Computed values

compound, symmetry, case, functional, remark, surface formation energy [J/m2]
tetragonal Si₂C, I4₁/amd, "(110) face, 4.6 Å slab", r2SCAN, doubtful: the reference from which the result counts may be unsound, 2.3
hexagonal Y₂PTe, P6₃/mmc, "(112̄0) face, 4.1 Å slab", LDA, doubtful: it includes the strain energy of another functional's geometry, 1.1
monoclinic NaMn₃O₆, C2/m, "(010) face, 4.2 Å slab", r2SCAN, -, 1.4
hexagonal CoNiAs, P6̄2m, "(101̄0) face, 5.2 Å slab", HSE06, doubtful: it includes the strain energy of another functional's geometry, 1.7
chalcopyrite AgInSe₂, -, "(110) face, 10.7 Å slab", SCAN, doubtful: it includes the strain energy of another functional's geometry, 0.3
tetragonal CoNi₃Cu₂, P4mm, "(110) face, 5.2 Å slab", r2SCAN+rVV10, doubtful: it includes the strain energy of another functional's geometry, 2.5
tetragonal Sc₄FeZn₃, P4/mmm, "(110) face, 11.3 Å slab", PBEsol, -, 1.6
monoclinic FeCr₂Se₄, C2/m, "(110) face, 13.6 Å slab", LDA, doubtful: it includes the strain energy of another functional's geometry, 1.0
SrCoGe2O6, C2/c, "(001) surface, 5.3 Å film", PET-OMat-S (machine-learned potential), -, 0.9
NpAs, Fm-3m, "(001) surface, 11.4 Å film", PBEsol, -, 1.0
rhombohedral ordered Cd₀.₄Hg₀.₂Zn₀.₄Se, R3m, "(112̄0) face, 8.3 Å slab", LDA, doubtful: it includes the strain energy of another functional's geometry, 0.4
monoclinic BaPt₂Sb₂, C2/m, "(110) face, 4.8 Å slab", HSE06, doubtful: it includes the strain energy of another functional's geometry, 0.5
tetragonal BeZn₄S₅, I4̄m2, "(100) face, 3.7 Å slab", PBEsol, -, 0.4
cubic Fr₂WBr₆, Fm3̄m, "(111) face, 6.2 Å slab", r2SCAN, -, 0.1
tetragonal Hf₂PdCu₂, P4/mbm, "(100) face, 13.6 Å slab", PBEsol, -, 2.1
rhombohedral ordered Mg₀.₄Zn₀.₆S₀.₄Te₀.₆, R3m, "(112̄0) face, 8.4 Å slab", MS-B86bl, doubtful: it includes the strain energy of another functional's geometry, 0.2